Simulation summary

NaLaHf2O6 (space group No. 146) by LDA (remark: doubtful: it includes the strain energy of another functional's geometry) -> formation enthalpy -3.56 eV per atom
In3Al2P3Sb2 (space group Imm2) by LDA -> formation enthalpy -0.25 eV per atom
AlBiS2 (space group No. 13) by HSE06 (remark: doubtful: it includes the strain energy of another functional's geometry) -> formation enthalpy -0.84 eV per atom
MgAuGaSe3 (space group No. 8) by HSE06 -> formation enthalpy -0.73 eV per atom
Ag2SiTeO6 (space group R3) by r²SCAN+D3(BJ)-ATM -> formation enthalpy -1.35 eV per atom
Hf2Ta2CN3 (space group No. 65) by r²SCAN+SOC -> formation enthalpy -1.32 eV per atom
NaCd2InSe4 (space group No. 121) by LDA -> formation enthalpy -0.64 eV per atom
Cd2HgMg2S5 (space group No. 160) by r²SCAN -> formation enthalpy -1.03 eV per atom